[r2SCAN] V2Cu3Zn (P4/mmm): ρλ along the c-axis = 14.66 10⁻¹⁶ Ω m²